When Y6C3Se2S (space group C2/m) (at 1.5 GPa) is calculated with DFT (PBEsol), the computed energy gap is 0.00 eV.
When V2H (space group C2/m) is calculated with rev-vdW-DF2, the volume is 9.5 Å³ per atom.
We ran r2SCAN meta-GGA on AuCd (space group P4/mmm) and found that its ρ is 13.63 g cm⁻³, its average distance from each atom to its closest neighbor is 2.905 Å, its unit-cell edge length a is 3.409 Å, its lattice parameter c is 3.243 Å and its average Au-site bond length (12 nearest neighbors) is 3.045 Å. In the lab, AuCd (trigonal, P31m) shows a density of 14.02 g/cm³ (298 K, X-ray density, X-ray diffraction).
We ran HISS on LuTiNO2 (space group I212121) and found that its lowest ω_opt(Γ) (< 0 if imaginary) is 13.54 cm^-1.
We ran optB88-vdW on Cu₂Si (space group R3̄m) and found that its density of electronic states g(E) within roughly 0.2 eV on either side of the Fermi level is 0.266 states/eV per atom.
We ran PET-OMat-S (machine-learned potential) on Ba2Se2S (space group P-1) and found that its formation enthalpy is -1.57 eV atom⁻¹.
When antiperovskite Ca₃SnO is calculated with PET-OMAD-S (machine-learned potential), the vL (polycrystal) is 5.574 km/s, the polycrystalline transverse sound velocity is 3.442 km/s and the elastic-constant Debye temperature TD is 404.9 K.
We ran SevenNet-l3i5 (machine-learned potential) on ZrV4W (space group F-43m) (at 9 GPa) and found that its lowest ω_opt(Γ) (< 0 if imaginary) is 88.71 cm^-1.